Computed values

Task: estimate the LAK on r²SCAN geometries result for an O atom (bonded to 2 In and 2 Zn; 3.57 Å from the defect) at an O vacancy holding one H (charge +1; as H on metal; the missing O was bonded to 3 In and 1 Zn; nearest metals Zn at 1.8 Å, In at 2.1 Å, In at 2.4 Å, In at 2.5 Å and Ga at 3.6 Å) in amorphous InGaZnO4 (remark: such values missed their lab check; a learned potential made the glass).
Answer: C_Q (e²qQ/h) of ¹⁷O 3.04 MHz